Simulation summary

AgGe2BO6 in C2/c was studied in r2SCAN, where its compression modulus equals 75 GPa.
Within r2SCAN, Nb$_3$S$_3$Se in P6$_3$/m, No. 176 is found to have a mean Bader basin volume V$_{Bader}$ of Nb of 13.6 Å3, a mean Bader basin volume V$_{Bader}$ of Se of 21.1 Å3 and a mean Bader basin volume V$_{Bader}$ of S of 24.4 Å3.